{"formula": "V5Ir3", "sg": "P-4m2", "xc": "r2SCAN", "total magnetic moment per atom [μB per atom]": 0.00}
{"formula": "sodium copper antimonide NaCu2Sb2", "sg": "I4/mmm", "xc": "r2SCAN+rVV10", "total magnetic moment per atom [μB per atom]": 0.00}